Calculated properties

According to hybrid DFT (HSE06), a Ga dangling bond (backed by three N) after Cl addition, near the interface of SiO2 on the polar faces of Al0.25Ga0.75N (in Al0.25Ga0.75N, 0.6 Å from the metal-polar Al0.25Ga0.75N(0001)/SiO2 interface (no. 1)) (remark: one site in one model; one charge is only metastable; a lower structure may be missing; the passivant also bonds to other atoms; a nearby site is lower; a lower state of another sort isn't counted; this method missed its lab check) has a (-1/-2) charge transition level above the VBM of Al0.25Ga0.75N of 3.90 eV.